DFT results

PW6B95-D3(BJ)//ωB97X-D3(BJ) run on gas-phase oxidative addition Ir(EtCp) + Si2H6 → Ir(EtCp)(SiH3)2 (remark: the same calculation in ωB97M-V missed its lab check on transition metals' reaction enthalpies; strong spin-orbit coupling is left out) finished: reaction enthalpy at 298 K = -354.3 kJ/mol
ωB97M(2)//PBE0-D3(BJ) run on gas-phase reaction TaEt5 + HF → TaEt4F + C2H6 finished: reaction enthalpy at 298 K = -212.3 kJ/mol